Simulation summary

r²SCAN gives ScTi₂Zn₃ (P4/mmm, tetragonal) an interband contribution to ε_2 at 3 eV of 12 and an interband contribution to ε_2 at 5 eV of 6.3.

r²SCAN gives Hf₉Mo₄B (P6₃/mmc, hexagonal) an interband contribution to ε_2 at 0.5 eV of 75, an interband contribution to ε_2 at 0.75 eV of 52, an interband contribution to ε_2 at 1 eV of 46, an interband contribution to ε_2 at 1.25 eV of 35, an interband contribution to ε_2 at 1.5 eV of 32 and an interband contribution to ε_2 at 2 eV of 26.

r2SCAN+rVV10 gives BaCaInN (Cmcm) an interband contribution to ε_2 at 0.5 eV of 22, an interband contribution to ε_2 at 0.75 eV of 3.6, an interband contribution to ε_2 at 1 eV of 5.7, an interband contribution to ε_2 at 1.25 eV of 6.1, an interband contribution to ε_2 at 1.5 eV of 6.8 and an interband contribution to ε_2 at 2 eV of 10.

r²SCAN predicts that TiRh3Ga2 (P4/mmm) has an interband contribution to ε_2 at 0.5 eV of 25, an interband contribution to ε_2 at 0.75 eV of 25, an interband contribution to ε_2 at 1 eV of 33, an interband contribution to ε_2 at 1.25 eV of 34, an interband contribution to ε_2 at 1.5 eV of 20 and an interband contribution to ε_2 at 2 eV of 19.

r²SCAN predicts that ZrNbPd (P4/nmm, tetragonal) has an interband contribution to ε_2 at 3 eV of 17 and an interband contribution to ε_2 at 5 eV of 13.

r²SCAN gives Fe₆Ge₂C (P4/mmm, tetragonal) an interband contribution to ε_2 at 3 eV of 15 and an interband contribution to ε_2 at 5 eV of 9.9.

r²SCAN predicts that HfReSi (P6̄2m, hexagonal) has an interband contribution to ε_2 at 0.5 eV of 29, an interband contribution to ε_2 at 0.75 eV of 11, an interband contribution to ε_2 at 1 eV of 11, an interband contribution to ε_2 at 1.25 eV of 11, an interband contribution to ε_2 at 1.5 eV of 12 and an interband contribution to ε_2 at 2 eV of 17.

r²SCAN predicts that Ca3Pt8As (R3m) has an interband contribution to ε_2 at 0.5 eV of 98, an interband contribution to ε_2 at 0.75 eV of 63, an interband contribution to ε_2 at 1 eV of 41, an interband contribution to ε_2 at 1.25 eV of 24, an interband contribution to ε_2 at 1.5 eV of 21 and an interband contribution to ε_2 at 2 eV of 20.

r²SCAN gives TiVMn₂ (P4/mmm, tetragonal) an interband contribution to ε_2 at 3 eV of 21 and an interband contribution to ε_2 at 5 eV of 9.9.

r²SCAN predicts that Y₂HfNiCu₂Al₃ (Amm2, orthorhombic) has an interband contribution to ε_2 at 0.5 eV of 64, an interband contribution to ε_2 at 0.75 eV of 35, an interband contribution to ε_2 at 1 eV of 26, an interband contribution to ε_2 at 1.25 eV of 22, an interband contribution to ε_2 at 1.5 eV of 21 and an interband contribution to ε_2 at 2 eV of 19.

r²SCAN predicts that Li₃Au₃Zn₂ (Immm, orthorhombic) has an interband contribution to ε_2 at 3 eV of 7.0 and an interband contribution to ε_2 at 5 eV of 4.1.

r²SCAN gives Ti₆CN (C2/m, monoclinic) an interband contribution to ε_2 at 3 eV of 13 and an interband contribution to ε_2 at 5 eV of 8.1.

r²SCAN predicts that Mg₂Au₃Al (Cmmm, orthorhombic) has an interband contribution to ε_2 at 3 eV of 4.5 and an interband contribution to ε_2 at 5 eV of 2.6.

r²SCAN predicts that Ba₄CaB₃N₆ (Im3̄m, cubic) has an interband contribution to ε_2 at 0.5 eV of 19, an interband contribution to ε_2 at 0.75 eV of 7.5, an interband contribution to ε_2 at 1 eV of 1.4, an interband contribution to ε_2 at 1.25 eV of 0.71, an interband contribution to ε_2 at 1.5 eV of 0.61 and an interband contribution to ε_2 at 2 eV of 1.5.

r²SCAN gives Y₂RhSe (Cmcm, orthorhombic) an interband contribution to ε_2 at 3 eV of 7.9 and an interband contribution to ε_2 at 5 eV of 8.2.

r²SCAN predicts that MnSiB (P21/m) has an interband contribution to ε_2 at 3 eV of 15 and an interband contribution to ε_2 at 5 eV of 19.